Calculations on Fe on Si's site in 3C-SiC in F-43m (3C polytype, charge +1, spin 1/2, about D2d symmetry, nucleus: Si with 4 C at 1.88 to 1.89 Å, 5.34 Å from the atom with the most spin, mean of 4 alike) with r2SCAN on HSE06 geometries (remark: the ground state is unsure; may be spin-contaminated; the isotropic part lacks core polarization) yield a ²⁹Si Fermi contact term of -1.27 MHz and an axial component b of the ²⁹Si hyperfine tensor (A∥ = a + 2b) of -0.10 MHz. Calculations on a pair made of a substitutional gallium dopant and a substitutional sulfur dopant in c-Si (charge 0, spin 1/2, about C3v symmetry, nucleus: Si with 3 Si at 2.35 Å and 1 S at 2.39 Å, with the most spin, mean of 3 alike) with DD-PBE0 on HSE06 geometries (remark: probably depends on the cell's size; the isotropic part lacks core polarization) yield a ²⁹Si Fermi contact term of -27.2 MHz and an axial component b of the ²⁹Si hyperfine tensor (A∥ = a + 2b) of -10.6 MHz. With HSE06, we obtain for a pair made of magnesium replacing silicon and phosphorus replacing silicon in β-Si3N4 (charge +1, spin 1, about C1 symmetry, nucleus: Si with 4 N at 1.72 to 1.74 Å, 1.74 Å from the atom with the most spin) (remark: the isotropic part lacks core polarization) a ²⁹Si Fermi contact term of 15.1 MHz and an axial component b of the ²⁹Si hyperfine tensor (A∥ = a + 2b) of -0.18 MHz. Calculations on technetium replacing silicon in α-quartz SiO2 (charge -1, spin 2, about C2 symmetry, nucleus: Si with 4 O at 1.58 to 1.63 Å, 3.19 Å from the atom with the most spin, mean of 2 alike) with PBEsol on HSE06 geometries (remark: the isotropic part lacks core polarization) yield a ²⁹Si Fermi contact term of -7.75 MHz and an axial component b of the ²⁹Si hyperfine tensor (A∥ = a + 2b) of -0.70 MHz.